DFT results

Formula & Space group & Theory & Remark & Formation energy [eV/atom] & experimental value \\
\hline
MgCN2 & P63/mmc & PET-OMat-S (machine-learned potential) & - & -0.71 & MgCN2 (R-3m): formation enthalpy -60.3 kcal/mol (298 K) \\
Ag2CdSiSe2Te2 & Fmm2 & PET-MAD-S 1.6 (machine-learned potential) & - & -0.32 & - \\
Ta3Mn2Fe & P4/mmm & MACE-MPA-0 (machine-learned potential) & - & -0.25 & - \\
TiCoS2 & P-31m & r²SCAN+rVV10 & - & -1.15 & - \\
HgZnSn2Bi4 & I-4 & SevenNet-l3i5 (machine-learned potential) & - & 0.09 & - \\
AgInTe2 & P3m1 & r²SCAN+SOC & doubtful: it includes the strain energy of another functional's geometry & -0.30 & AgInTe2 (I-42d): formation enthalpy -123 kJ/mol, or -0.3187 eV/atom \\
Ag2HfP2 & P-3m1 & PET-MAD-S 1.6 (machine-learned potential) & - & -0.47 & - \\
MgScNO & Pmma & HSE & - & -2.30 & - \\
Ag2PtF6 & R-3 & PET-MAD-S 1.6 (machine-learned potential) & - & -1.46 & - \\
CrReNi8 & P4/m & MACE-MPA-0 (machine-learned potential) & - & -0.01 & - \\
Y2VPt3 & R-3m & HSE & - & -1.13 & - \\
PdPtSn4 & P4/mmm & MACE-MPA-0 (machine-learned potential) & - & -0.43 & - \\
Ta2Mo3W & Cmmm & GGA-PBEsol & - & -0.16 & - \\
CaAu2In & P4/mmm & GAM & - & -0.37 & - \\
AgAlSeS & Cc & GGA-PBEsol & - & -0.67 & - \\
Zr3PbO8 & C222 & AM05 & doubtful: it includes the strain energy of another functional's geometry & -2.72 & - \\
RaAuSF & P4/nmm & GGA-PBEsol & - & -1.84 & - \\
HfNb2C3 & P-3m1 & MS1 & - & -0.50 & - \\
La3LuN2Se2F2 & Cm & PET-MAD-S 1.6 (machine-learned potential) & - & -2.65 & - \\
TaPdNi2Ge2 & P4mm & rMS-RPBEl & doubtful: it includes the strain energy of another functional's geometry & -0.37 & - \\
LaGaSe2 & Pmn21 & TM & - & -1.44 & - \\
CdAl2SeTe3 & P1 & r²SCAN+D3(BJ)-ATM & - & -0.65 & - \\
TaHf2W3 & P4/mmm & r²SCAN & - & 0.13 & - \\
V2MoRu & Fm-3m & optB86b-vdW & - & -0.27 & - \\
Sn4Se5 & I4/m & MACE-MPA-0 (machine-learned potential) & - & -0.39 & - \\
SrGa2Po4 & I422 & PET-MAD-S 1.6 (machine-learned potential) & - & -0.66 & - \\
GaIn3As2BiSb & Cm & SCAN & doubtful: it includes the strain energy of another functional's geometry & -0.20 & - \\
CaIn2Te4 & I4/m & mBEEF & - & -0.74 & - \\
Sn2As2Te5 & Cm & GGA-PBEsol & - & -0.08 & - \\
HfV2S4 & Imma & r²SCAN & doubtful: it includes the strain energy of another functional's geometry & -1.37 & - \\
Ta3Ni & P4/mmm & PET-OMat-S (machine-learned potential) & - & -0.05 & - \\
Ga3AlN2P2 & Cmm2 & GGA-PBEsol & - & -0.38 & - \\